Simulation summary

At the DFT (r2SCAN) level, an In atom (neighbours O at 1.98, 2.03, 2.09 and 2.21 Å; nearest metal Zn at 2.91 Å; 2.33 Å from the defect) at an O vacancy (charge +1; the missing O was bonded to 2 In and 1 Ga; nearest metals Ga at 1.7 Å, In at 2.0 Å, In at 2.3 Å, Ga at 3.3 Å and Zn at 3.8 Å) in a-InGaZnO4 (low density, 4.75 g/cc) (remark: not checked against measurements; a learned potential made the glass; this method's Ga and In couplings were 30 to 70% too small in two measured radicals; the isotropic part lacks core polarization; this form is never the stable one in HSE06) shows an isotropic ¹¹⁵In hyperfine coupling of 73.0 MHz, a principal ¹¹⁵In hyperfine value (smallest in size) of 66.0 MHz, a principal ¹¹⁵In hyperfine value (middle in size) of 70.0 MHz and a principal ¹¹⁵In hyperfine value (largest in size) of 84.0 MHz.

According to LAK on r2SCAN geometries, an In atom (neighbours O at 2.16, 2.22, 2.22, 2.25, 2.26 and 2.28 Å; nearest metal Zn at 2.89 Å; 4.84 Å from the defect) at an O vacancy (charge +1; the missing O was bonded to 1 In and 2 Zn; nearest metals Zn at 1.7 Å, Zn at 2.0 Å, In at 2.4 Å, In at 3.4 Å and Zn at 3.6 Å) in amorphous In-Zn oxide (In:Zn = 1:1) (remark: not checked against measurements; a learned potential made the glass; the structure isn't a minimum in HSE06; it may ionize in a larger cell; the isotropic part lacks core polarization; this form is never the stable one in HSE06) has an isotropic ¹¹⁵In hyperfine coupling of 97.0 MHz, a principal ¹¹⁵In hyperfine value (smallest in size) of 96.0 MHz, a principal ¹¹⁵In hyperfine value (middle in size) of 96.0 MHz and a principal ¹¹⁵In hyperfine value (largest in size) of 99.0 MHz.

According to LAK on r2SCAN geometries, an In atom (neighbours O at 2.08, 2.16, 2.20, 2.28 and 2.31 Å; nearest metal Ga at 3.01 Å; 2.01 Å from the defect) at an O vacancy (charge +1; the missing O was bonded to 2 In and 2 Ga; nearest metals Ga at 1.9 Å, In at 2.0 Å, In at 2.6 Å, Ga at 2.7 Å and Zn at 3.0 Å) in amorphous phase of In-Ga-Zn-O with 2:3:1 cation stoichiometry (remark: not checked against measurements; a learned potential made the glass; the isotropic part lacks core polarization; this form is never the stable one in HSE06) has an isotropic ¹¹⁵In hyperfine coupling of 1256 MHz, a principal ¹¹⁵In hyperfine value (smallest in size) of 1203 MHz, a principal ¹¹⁵In hyperfine value (middle in size) of 1205 MHz and a principal ¹¹⁵In hyperfine value (largest in size) of 1361 MHz.

According to DFT (r2SCAN), an In atom (neighbours O at 2.09, 2.11, 2.11, 2.16 and 2.22 Å; nearest metal Zn at 2.96 Å; 4.81 Å from the defect) at an O vacancy holding one H (charge 0; as H on metal; the missing O was bonded to 1 Ga and 2 Zn; nearest metals Ga at 1.8 Å, Zn at 1.9 Å, Zn at 2.1 Å, Zn at 3.2 Å and Zn at 3.2 Å) in amorphous phase of In-Ga-Zn-O with 1:1:4 cation stoichiometry (remark: not checked against measurements; a learned potential made the glass; this method's Ga and In couplings were 30 to 70% too small in two measured radicals; the isotropic part lacks core polarization; this form is never the stable one in HSE06) has an isotropic ¹¹⁵In hyperfine coupling of 86.9 MHz, a principal ¹¹⁵In hyperfine value (smallest in size) of 83.9 MHz, a principal ¹¹⁵In hyperfine value (middle in size) of 84.3 MHz and a principal ¹¹⁵In hyperfine value (largest in size) of 92.5 MHz.

At the DFT (r2SCAN) level, an In atom (neighbours O at 2.13, 2.15, 2.17, 2.18, 2.19 and 2.22 Å; nearest metal Zn at 2.86 Å; 4.42 Å from the defect) at interstitial H (charge 0; as H on metal; nearest metals Zn at 1.8 Å, In at 2.0 Å, Zn at 2.8 Å, Zn at 2.9 Å and Zn at 3.0 Å) in amorphous In-Zn-O with In:Zn = 1:5 (remark: a learned potential made the glass; the structure isn't a minimum in HSE06; this method's Ga and In couplings were 30 to 70% too small in two measured radicals; the isotropic part lacks core polarization; this form is never the stable one in HSE06) shows an isotropic ¹¹⁵In hyperfine coupling of -24.5 MHz, a principal ¹¹⁵In hyperfine value (smallest in size) of -21.8 MHz, a principal ¹¹⁵In hyperfine value (middle in size) of -25.8 MHz and a principal ¹¹⁵In hyperfine value (largest in size) of -26.1 MHz.

According to LAK on r2SCAN geometries, an In atom (neighbours O at 2.12, 2.14, 2.16 and 2.20 Å; nearest metal Zn at 2.88 Å; 2.07 Å from the defect) with the most spin in its sphere at an O vacancy (charge +1; the missing O was bonded to 1 In and 2 Zn; nearest metals Zn at 1.8 Å, In at 2.1 Å, Zn at 2.5 Å, In at 3.5 Å and In at 3.5 Å) in amorphous In-Zn-O with In:Zn = 2:1 (remark: not checked against measurements; a learned potential made the glass; the isotropic part lacks core polarization; this form is never the stable one in HSE06) has an isotropic ¹¹⁵In hyperfine coupling of 2283 MHz, a principal ¹¹⁵In hyperfine value (smallest in size) of 2186 MHz, a principal ¹¹⁵In hyperfine value (middle in size) of 2190 MHz and a principal ¹¹⁵In hyperfine value (largest in size) of 2472 MHz.

According to LAK on r2SCAN geometries, an In atom (neighbours O at 2.15, 2.18, 2.19, 2.23, 2.23 and 2.32 Å; nearest metal Zn at 3.15 Å; 3.06 Å from the defect) at interstitial H (charge 0; as H on metal; nearest metals Zn at 2.0 Å, In at 2.2 Å, Zn at 2.6 Å, In at 2.8 Å and In at 3.1 Å) in amorphous phase of In-Ga-Zn-O with 4:1:1 cation stoichiometry (remark: a learned potential made the glass; the structure isn't a minimum in HSE06; the isotropic part lacks core polarization; this form is never the stable one in HSE06) has an isotropic ¹¹⁵In hyperfine coupling of -28.3 MHz, a principal ¹¹⁵In hyperfine value (smallest in size) of -27.1 MHz, a principal ¹¹⁵In hyperfine value (middle in size) of -28.5 MHz and a principal ¹¹⁵In hyperfine value (largest in size) of -29.2 MHz.

According to DFT (r2SCAN), an In atom (neighbours O at 2.10, 2.15, 2.16, 2.16 and 2.19 Å; nearest metal In at 2.93 Å; 2.15 Å from the defect) at an O vacancy (charge +1; the missing O was bonded to 4 In; nearest metals In at 1.9 Å, In at 2.1 Å, In at 2.4 Å, In at 2.9 Å and In at 3.7 Å) in amorphous In-Zn oxide (In:Zn = 5:1) (remark: not checked against measurements; a learned potential made the glass; it may ionize in a larger cell; this method's Ga and In couplings were 30 to 70% too small in two measured radicals; the isotropic part lacks core polarization; this form is never the stable one in HSE06) has an isotropic ¹¹⁵In hyperfine coupling of 477 MHz, a principal ¹¹⁵In hyperfine value (smallest in size) of 451 MHz, a principal ¹¹⁵In hyperfine value (middle in size) of 455 MHz and a principal ¹¹⁵In hyperfine value (largest in size) of 525 MHz.